Simulation summary

Q: What does DFT (r2SCAN) give for NbVZn<sub>4</sub> in No. 216?
A: The Zn–Zn nearest-neighbor distance is 2.47 Å, the shortest Nb–Zn distance is 2.90 Å and the shortest V–Zn distance is 2.90 Å.

Task: estimate the DFT (r2SCAN) result for CrPPd<sub>4</sub>Pt in No. 123.
Answer: shortest Pd–P distance 2.41 Å and shortest Cr–Pt distance 2.75 Å

Task: estimate the r2SCAN+U result for AgCu2F4 in C2/c.
Answer: shortest Cu–F distance 1.89 Å and shortest Ag–F distance 2.44 Å

Task: estimate the DFT (r2SCAN) result for Ga<sub>2</sub>O<sub>6</sub>Se in No. 136.
Answer: shortest Se–O distance 1.80 Å and shortest Ga–O distance 1.96 Å